Calculated properties

Q: What does hybrid DFT (HSE06) give for ZrTh2S6 in P-62m?
A: The theoretical bandgap energy is 0.70 eV.

Q: What does r2SCAN+rVV10 give for Nb3SBr7 in P3m1?
A: The theoretical bandgap energy is 0.95 eV.